ordered Mg<sub>0.4</sub>Cd<sub>0.6</sub>Te<sub>0.2</sub>S<sub>0.8</sub> [No. 119]
functional: HSE06 hybrid DFT
calculated direct gap E<sub>g</sub>^dir: 1.91 eV